First-principles data

## FeB<sub>2</sub> in Pmmn, no. 59, keeping the RuB<sub>2</sub> lattice
LDA results
electronic density of states near the Fermi level (within about 0.2 eV): 0.344 states/eV per atom

## Ti<sub>2</sub>TaMo<sub>3</sub> in P2/m, no. 10
LAK results
electronic density of states near the Fermi level (within about 0.2 eV): 1.083 states/eV per atom

## NbPd2 in Cmcm, on the lattice of NbNi2
vdW-DF-C09 results
electronic density of states near the Fermi level (within about 0.2 eV): 0.696 states/eV per atom

## YRhInGa<sub>4</sub> in P4/mmm, no. 123
AM05+SOC results
electronic density of states near the Fermi level (within about 0.2 eV): 0.278 states/eV per atom

## MnIn in P6/mmm, no. 191, under uniaxial strain of -1% in the [11-20] direction
MS1 results
electronic density of states near the Fermi level (within about 0.2 eV): 0.556 states/eV per atom
spin polarization near E<sub>F</sub>: -51.18 %
maximum local spin moment: 3.733 μ_B

## Cu2Ga2S5 in P-3m1
r²SCAN+rVV10 results
electronic density of states near the Fermi level (within about 0.2 eV): 0.465 states/eV per atom

## La<sub>2</sub>Pd<sub>2</sub>PAsO<sub>2</sub> in P4mm, no. 99
HSE06 results
electronic density of states near the Fermi level (within about 0.2 eV): 0.278 states/eV per atom

## WRu2Ni in P4/mmm, -1% uniaxial strain along [001]
optB86b-vdW results
electronic density of states near the Fermi level (within about 0.2 eV): 0.613 states/eV per atom
avg. Fermi velocity v<sub>F</sub>: 4.516 10⁵ m/s
energy difference ΔE with respect to the unstrained lattice: 1.011 meV/atom
axial stress under uniaxial loading (tensile positive): -2.379 GPa

## TaN<sub>2</sub>F<sub>4</sub> in P-1, no. 2
vdW-DF2 results
remark: doubtful: the cell's symmetry or starting geometry may have kept it from a lower structure
electronic density of states near the Fermi level (within about 0.2 eV): 0.699 states/eV per atom

## YPtAuAg in I-4m2, no. 119, under uniaxial strain of +1% in the [001] direction
MS-PBEl results
electronic density of states near the Fermi level (within about 0.2 eV): 0.342 states/eV per atom
avg. Fermi velocity v<sub>F</sub>: 6.084 10⁵ m/s
energy difference ΔE with respect to the unstrained lattice: 0.541 meV/atom
axial stress under uniaxial loading (tensile positive): 1.143 GPa

## SrCaGa<sub>2</sub> in Amm2, no. 38
optB88-vdW results
electronic density of states near the Fermi level (within about 0.2 eV): 0.536 states/eV per atom
avg. Fermi velocity v<sub>F</sub>: 4.529 10⁵ m/s

## MnGeO<sub>3</sub> in Pmma, no. 51
r2SCAN results
remark: not the ground state
electronic density of states near the Fermi level (within about 0.2 eV): 0.086 states/eV per atom
spin polarization near E<sub>F</sub>: 81.51 %
maximum local spin moment: 4.248 μ_B
expt.: MnGeO3 (orthorhombic, Pbca): ordered moment 4.37 μB (for Mn, 1.1 K, Mn I site)

## VSiC<sub>2</sub> in R3m, no. 160
r²SCAN+SOC results
electronic density of states near the Fermi level (within about 0.2 eV): 0.488 states/eV per atom
avg. Fermi velocity v<sub>F</sub>: 2.661 10⁵ m/s

## ZrSn in Cmcm, no. 63
r2SCAN results
electronic density of states near the Fermi level (within about 0.2 eV): 0.481 states/eV per atom

## V<sub>2</sub>S<sub>3</sub>Se in Pm, no. 6
r2SCAN results
electronic density of states near the Fermi level (within about 0.2 eV): 0.373 states/eV per atom
spin polarization near E<sub>F</sub>: 80.85 %
maximum local spin moment: 1.213 μ_B

## RhSn<sub>2</sub> in I4/mcm, no. 140, +1% biaxial strain parallel to (110)
MS-B86bl results
electronic density of states near the Fermi level (within about 0.2 eV): 0.402 states/eV per atom
energy difference ΔE with respect to the unstrained lattice: 2.650 meV/atom
average of the two in-plane principal stresses (tension taken as positive): 2.144 GPa

## Ca<sub>2</sub>PdSn<sub>3</sub> in Cm, no. 8
vdW-DF3-opt1 results
electronic density of states near the Fermi level (within about 0.2 eV): 0.443 states/eV per atom

## BaPd3Au2 in P6/mmm
WC results
electronic density of states near the Fermi level (within about 0.2 eV): 0.621 states/eV per atom

## MgRh<sub>5</sub> in P-62m, no. 189
AM05 results
electronic density of states near the Fermi level (within about 0.2 eV): 1.222 states/eV per atom

## Sn<sub>3</sub>SiGe<sub>4</sub> in Cm, no. 8, under uniaxial strain of +3% in the [001] direction
vdW-DF3-opt2 results
electronic density of states near the Fermi level (within about 0.2 eV): 0.115 states/eV per atom

## Sn<sub>6</sub>SiC in P3m1, no. 156
HSE06 results
electronic density of states near the Fermi level (within about 0.2 eV): 0.185 states/eV per atom

## Ta2V3N5 in P-6m2
r²SCAN+D3(BJ)-ATM results
electronic density of states near the Fermi level (within about 0.2 eV): 0.074 states/eV per atom

## TiCu<sub>3</sub> in Pmmn, no. 59, uniaxial strain ∥ [010]: -3%, transverse dimensions constant
WC results
electronic density of states near the Fermi level (within about 0.2 eV): 0.660 states/eV per atom

## Y<sub>3</sub>Ru<sub>2</sub>Au in P4/mmm, no. 123
HSE06 results
remark: doubtful
electronic density of states near the Fermi level (within about 0.2 eV): 0.411 states/eV per atom